{"formula": "Cs2CF6", "sg": "Fm-3m", "xc": "HSE06", "volume [Å³ per atom]": 19.0}
{"formula": "NbO2I", "sg": "P21/m", "xc": "r²SCAN+rVV10", "formation energy [eV per atom]": -2.23}
{"formula": "2H-LiNbSe2", "sg": "P63/mmc", "case": "temperature: 300", "xc": "r²SCAN+D4", "lattice thermal conductivity in r2SCAN with dispersion forces at 300 K in the best direction [W/(m K)]": 13.0, "ratio of the lattice thermal conductivity in r2SCAN with dispersion forces at 300 K in the best direction to that in the worst": 4.7, "mean lattice thermal conductivity with one isotope of each element at 300 K by the Boltzmann equation in r2SCAN [W/(m K)]": 10.18, "mean width of the phonons, as a share of their frequency, in r2SCAN with dispersion forces at 300 K [%]": 1.9, "share of the heat-carrying phonons' scattering that is by four-phonon collisions at 300 K by the Boltzmann equation in r2SCAN [%]": 7, "free path beyond which half of the heat is carried at 300 K by the Boltzmann equation in r2SCAN [nm]": 28.0}
{"formula": "CrFeAs4", "sg": "P2/m", "xc": "r2SCAN", "volume [Å³ per atom]": 16.4}